DFT results

| compound | space group | case | theory | remark | result |
|---|---|---|---|---|---|
| Al4CoRh5(110) surface | P4/mmm | 6.3 Å thick film | HSE06 | - | density of states within about 0.2 eV of the Fermi level 0.271 states/eV per atom; spin polarisation near the Fermi level -9.32 %; largest spin moment on one atom 2.534 μB |
| SrAu2ZnGa | I-4m2 | - | PBEsol | - | density of states within about 0.2 eV of the Fermi level 0.463 states/eV per atom; shear modulus (Hill average) 16.06 GPa; Young's modulus (Hill average) 45.04 GPa; elastic constant C11 90.41 GPa; elastic constant C12 62.52 GPa; elastic constant C13 73.67 GPa |
| InNb3(110) surface | P4/mmm | 12.0 Å thick film | OFR2 | - | density of states within about 0.2 eV of the Fermi level 0.878 states/eV per atom |
| Al3Co(10-10) surface | P-3m1 | 14.6 Å thick film | HSE06 | - | density of states within about 0.2 eV of the Fermi level 0.283 states/eV per atom; spin polarisation near the Fermi level -9.13 %; largest spin moment on one atom 1.467 μB |
| InAg3Mg2(10-10) surface | P-3m1 | 12.2 Å thick film | PBEsol | - | density of states within about 0.2 eV of the Fermi level 0.303 states/eV per atom |
| Zn3Co2Hf3 | P-62m | - | PBEsol | - | density of states within about 0.2 eV of the Fermi level 0.658 states/eV per atom; shear modulus (Hill average) 49.59 GPa; Young's modulus (Hill average) 132.9 GPa; elastic constant C11 196.1 GPa; elastic constant C12 98.99 GPa; elastic constant C13 120.4 GPa |
| Sn2Pd8Pt | - | (001)-oriented film, around 12 Å in thickness, indices relative to the ordered structure's axes, outermost Pd exchanged for Au | HSE12s | doubtful | density of states within about 0.2 eV of the Fermi level 0.433 states/eV per atom |
| VCo4Ga3 | - | (100) film, about 8 Å thick ({110} on the underlying cubic axes), with Ir for the outermost Co | r2SCAN | - | density of states within about 0.2 eV of the Fermi level 0.461 states/eV per atom |
| Sr2CaIr | Pnma | (010) surface, 14.5 Å film | PBEsol | - | density of states within about 0.2 eV of the Fermi level 0.425 states/eV per atom |
| Nb10Ta(100) surface | C2/m | 16.2 Å thick film | PBEsol | - | density of states within about 0.2 eV of the Fermi level 1.318 states/eV per atom |
| Ti5Se4(110) surface | I4/m | 6.8 Å thick film | r2SCAN+SOC | - | density of states within about 0.2 eV of the Fermi level 0.521 states/eV per atom |
| L12 Fe3Ge(311) surface | - | 6.5 Å thick film | r2SCAN | - | density of states within about 0.2 eV of the Fermi level 0.579 states/eV per atom; spin polarisation near the Fermi level -23.32 %; largest spin moment on one atom 2.979 μB |
| Sn3Ir2 | C2/c | - | PBEsol | - | density of states within about 0.2 eV of the Fermi level 0.363 states/eV per atom |
| HfNiGa | P-62m | - | r2SCAN+SOC | - | density of states within about 0.2 eV of the Fermi level 0.280 states/eV per atom |
| AlCa2Sr | P4/mmm | - | vdW-DF3-opt2 | - | density of states within about 0.2 eV of the Fermi level 0.956 states/eV per atom; mean Fermi velocity 3.664 10⁵ m/s |
| Cu2NiRu(11-20) surface | R3m | 5.1 Å thick film | PBEsol | - | density of states within about 0.2 eV of the Fermi level 1.300 states/eV per atom |